Calculated properties

Compound; Space group; System; Functional; Result
CsCu₂VSe₄; Pma2, no. 28; -; r²SCAN; magnetic moment 0.0 μB/atom
HfPt₅Sn; P4/mmm, no. 123; (113) surface plane; LDA; surface energy 1.9 J/m2
CoMnO₄; Pmc2₁, no. 26; -; r2SCAN+U+rVV10; "barrier to sliding 1.79 meV/Å²; barrier to sliding, at the harder gap if there are two 1.79 meV/Å²"
uranyl sulfate (UO₂(SO₄)); C2/m, no. 12; -; HSE06; theoretical least direct gap 4.75 eV
Sc₃W₈N₁₆; R3̄m, no. 166; (0001) surface plane; r²SCAN; surface energy 1.3 J/m2
C12As4N12BrF31; P1; (-112) surface; r2SCAN+rVV10; surface energy 0.1 J/m2
Ba₃GaN₃; P6₃/m, no. 176; -; r2SCAN+rVV10; formation energy -0.8 eV/atom
BaMgC; P4/nmm, no. 129; -; r²SCAN; volume 26 Å³/atom
Zr₂SnO₅; P2₁/c, no. 14; -; HSE06; formation energy -3.0 eV/atom
CdSnS₂; R3̄m, no. 166; -; r2SCAN+rVV10; "shear modulus 29 GPa; Young's modulus 77 GPa"
Ag₃Ga₂Te₅; C2, no. 5; -; r²SCAN; volume 31 Å³/atom
Tl₂GeO₃; P1̄, no. 2; (100) surface plane; r²SCAN; ionization potential 5.2 eV
AcTe₃; P2₁/m, no. 11; (101̄) surface plane; r2SCAN+rVV10; work function 5.1 eV
HoSc₃Se; Pbcm, no. 57; -; r²SCAN; volume 25 Å³/atom
Ca₇Al₄Ge₆; Cmmm, no. 65; (010) surface plane; r²SCAN; surface energy 0.5 J/m2
ordered PdTe₁.₅S₀.₅; P6₃mc, no. 186; -; r2SCAN+rVV10; volume 23 Å³/atom